Simulation summary

We ran SG4 on CaZrSiGeO₇ (#1) (-0.8% biaxial strain in the (001) plane) and found that its theoretical E_gap is 4.60 eV.
We ran MS1 on Hf₃C₂ (#127) and found that its average volume per atom is 13.3 A^3/atom.
When Bi₂Si₃O₉ (#176) (at 6 GPa) is calculated with GW (G0W0@HSE06), the theoretical E_gap is 5.95 eV.
We ran r2SCAN on CdHg₂Zn₂Te₅ (#160) and found that its average volume per atom is 32.6 A^3/atom.
We ran r2SCAN+D3(BJ) on C14H4I6N4 (P-1) (remark: doubtful) and found that its electron effective mass m* is 5.11 mₑ.
We ran rev-vdW-DF2+SOC on Hf₃VTe₈ (#166) (remark: doubtful) and found that its magnetic moment per atom is 0.00 μB per atom.
We ran HSE12 on V₂Mn₄GeSi (#123) (remark: without LO-TO splitting) and found that its top zone-centre optical mode is 389 cm^-1.
We ran HSE06 on rubidium tantalate (#221) (on the lattice of KTaO3) and found that its theoretical E_g^dir is 4.000 eV.